- Ti3PdPt2Ge2Si in Amm2, #38: PET-OMat-S (machine-learned potential) E_form -0.78 eV atom⁻¹
- Au5Zn2Al2 in C2/m, #12: PET-OMat-S (machine-learned potential) E_form -0.27 eV atom⁻¹
- Pt5Cu2Ga in Pbam, #55: BEEF-vdW (remark: doubtful: it includes the strain energy of another functional's geometry) E_form -0.26 eV atom⁻¹
- BaIr8P4 in I4/m, #87: r2SCAN+SOC (remark: doubtful: it includes the strain energy of another functional's geometry) E_form -0.56 eV atom⁻¹
- Ti4Ru5Sn in P4/mmm, #123: DFT (LDA) (remark: doubtful: it includes the strain energy of another functional's geometry) E_form -0.61 eV atom⁻¹
- Y2Co2Ga in P4/mbm: PET-OMat-S (machine-learned potential) E_form -0.33 eV atom⁻¹
- ZrAu2Al in Fm-3m, #225: DFT-PBEsol E_form -0.59 eV atom⁻¹
- Hg3S2Se in Cc: rMS-RPBEl (remark: doubtful: it includes the strain energy of another functional's geometry) E_form -0.09 eV atom⁻¹
- ZrMoGe in Pnma, #62: WC (remark: doubtful: it includes the strain energy of another functional's geometry) E_form -0.64 eV atom⁻¹
- In3Se in R-3m, #166: DFT (LDA) (remark: doubtful: it includes the strain energy of another functional's geometry) E_form -0.21 eV atom⁻¹
- Pt4NiAl2Co3 in Amm2: PET-OMat-S (machine-learned potential) E_form -0.44 eV atom⁻¹
- HfNi2As2 in P-3m1: MS1 (remark: doubtful: it includes the strain energy of another functional's geometry) E_form -0.59 eV atom⁻¹
- YAgS2 in P212121: MACE-MPA-0 (machine-learned potential) E_form -1.34 eV atom⁻¹
- Au2In in I4/mcm: DFT-PBEsol E_form -0.13 eV atom⁻¹
- W2Ru4IrPt in Amm2: DFT (LDA) E_form -0.25 eV atom⁻¹
- AuAg4Sn in Amm2: DFT-PBEsol E_form -0.02 eV atom⁻¹